Simulation summary

NiCr2O7 (space group P21) was studied in r²SCAN+U, where its mass density equals 3.05 g/cm³ and its energy relative to competing phases equals 33 meV atom⁻¹.
Within r2SCAN meta-GGA, FeAl2Si (space group No. 194) is found to have a mass density of 4.36 g/cm³, an energy relative to competing phases of -1 meV atom⁻¹, a cohesive energy of 4.37 eV per atom and a DOS(E_F) of 0.31 per eV per atom.
Li5SbTe (space group I41md) was studied in r²SCAN+rVV10, where its mass density equals 3.41 g/cm³ and its cohesive energy equals 2.81 eV per atom.
Pd2Cu (space group I4/mmm) was studied in r2SCAN meta-GGA, where its mass density equals 11.07 g/cm³, its energy relative to competing phases equals 0 meV atom⁻¹, its cohesive energy equals 4.11 eV per atom and its DOS(E_F) equals 0.96 per eV per atom.
Within r2SCAN meta-GGA, Si3As2H6 (space group No. 199) is found to have a mass density of 1.48 g/cm³, an energy relative to competing phases of 18 meV atom⁻¹ and a cohesive energy of 3.10 eV per atom.
Within r2SCAN meta-GGA, Hf4SbTe (space group P4/nmm) is found to have a mass density of 12.17 g/cm³, an energy relative to competing phases of 126 meV atom⁻¹, a cohesive energy of 5.49 eV per atom and a DOS(E_F) of 0.56 per eV per atom.
Cu2InGaO4 (space group No. 164) was studied in r2SCAN meta-GGA, where its mass density equals 6.36 g/cm³, its energy relative to competing phases equals 66 meV atom⁻¹ and its cohesive energy equals 4.41 eV per atom.
Within r²SCAN+rVV10, Ca3BiI3 (space group Pmmm) is found to have a mass density of 4.56 g/cm³, an energy relative to competing phases of -9 meV atom⁻¹ and a cohesive energy of 3.53 eV per atom.